Task: estimate the r²SCAN+rVV10 with HSE06 band edges result for SnO2(110) (P42/mnm)/LaAlO3(110) (Pm-3m), fit 2.
Answer: valence offset (film less substrate) 0.108 eV and conduction offset (film less substrate) -1.91 eV

Q: What does DFT-HSE06 give for orthorhombic HfO4Pb (P21212, #18)?
A: The calculated least direct gap is 2.82 eV.

Task: estimate the r²SCAN+rVV10 result for Fm-3m NaCl(110) on R-3m RbPrSe2(10-14), fit 3.
Answer: work of separation 0.348 J/m², shortest distance across 2.94 Å and interface dipole -0.199 eV

Task: estimate the r²SCAN+rVV10 with HSE06 band edges result for FeAs2(010) (Pnnm)/SnO2(100) (P42/mnm).
Answer: valence offset (film less substrate) 2.22 eV and conduction offset (film less substrate) 0.691 eV

Q: What does r²SCAN+rVV10 give for the ZnF2(110) (P42/mnm)/Ca2SnO4(101) (Pbam) interface?
A: The work of separation is 1.09 J/m², the shortest distance across is 1.88 Å and the interface dipole is 1.11 eV.

Task: estimate the r²SCAN+rVV10 result for P42/mnm RuO2(110) on P42/mnm MgF2(110).
Answer: shortest distance across 2.02 Å and interface dipole -1.00 eV

Task: estimate the r²SCAN+rVV10 result for monolayer TiS3 on TaS2.
Answer: unrelaxed work of separation 0.304 J/m², spacing 3.28 Å, work function of the contact 6.10 eV and change of vacuum level on adding the sheet -0.467 eV

Q: What does r²SCAN+rVV10 with HSE06 band edges give for ZnPdF6(01-12) (R-3)/MgPdF6(01-12) (R-3)?
A: The valence offset (film less substrate) is -0.0238 eV and the conduction offset (film less substrate) is -0.360 eV.

Task: estimate the DFT-r2SCAN result for Ca2Mg2Hf3ZrO12 (P41).
Answer: volume 12.1 Å³/atom

Task: estimate the r²SCAN+rVV10 result for the CaCl2(110) (Pnnm)/Si(100) (Fd-3m) interface.
Answer: shortest distance across 2.30 Å and interface dipole -0.233 eV

Task: estimate the DFT-r2SCAN result for α-Ga2O3 (R-3c).
Answer: formation energy -2.07 eV/atom
Measurements on Ga2O3 (C2/m) find a formation enthalpy of -1079.5 kJ/mol, or -2.2377 eV/atom.

Task: estimate the DFT-r2SCAN result for orthorhombic C6F2LiTa6 (Pmma, #51).
Answer: net magnetic moment 0.00 μB/atom

Q: What does DFT-r2SCAN give for amorphous SiO2/HfO2 with an oxide layer of 50% Nb and 50% Sr (remark: a learned potential made the glass)?
A: The threshold shift is -0.762 V, the added thickness is 2.91 Å and the energy per cation from its crystalline oxide is -0.751 eV.

Task: estimate the r²SCAN+rVV10 result for the Ti3Al(0001) (P63/mmc)/CrI3(0001) (R-3) interface.
Answer: shortest distance across 2.78 Å and interface dipole -1.05 eV

Task: estimate the r²SCAN+rVV10 with HSE06 band edges result for NaBr(100) (Fm-3m)/Cu2CdGeSe4(001) (I-42m).
Answer: valence offset (film less substrate) -2.04 eV and conduction offset (film less substrate) 2.47 eV

Q: What does r²SCAN+rVV10 with HSE06 band edges give for BeO(11-20) (P63mc)/BaF2(110) (Fm-3m)?
A: The valence offset (film less substrate) is 1.31 eV and the conduction offset (film less substrate) is 2.07 eV.